- Cs3 Cu1 F4 Mg1 S1 (P2₁/m, no. 11): r2SCAN formation energy -2.54 eV/atom
- Hf5 K1 S24 Sb4 Ta3 (P312, no. 149): r2SCAN formation energy -1.17 eV/atom
- Al18 Au17 Ga1 S36 (P6̄m2, no. 187): B3LYP magnetic moment 0.00 μB/atom
- H1 Ni2 (Pbcn, no. 60): r2SCAN shear modulus 69 GPa, Young's modulus 185 GPa
- Al2 Se1 Te2 (Cmc2₁, no. 36): HSE06 calculated least direct gap 2.47 eV, calculated band gap with spin-orbit coupling 2.36 eV
- As5 O14 Sc1 (P2₁, no. 4): HSE06 calculated band gap 3.99 eV
- Ag5 Al5 Be1 Ca1 Te12 (C2, no. 5): HSEsol formation energy -0.52 eV/atom
- In1 Te2 Zr1 (R3̄m, no. 166): r2SCAN+rVV10 volume 29.0 Å³/atom
- Fe3Zn (P42/mcm): r2SCAN volume 12.1 Å³/atom
- Bi2 Ni1 (P6₃/mmc, no. 194): OFR2 formation energy 0.07 eV/atom
- Cl12 Hf1 Mo6 S14 (C2/m, no. 12): r2SCAN+D4 density 3.43 g/cm³
- Hf5ZrS8 (Cm): revTPSS volume 19.1 Å³/atom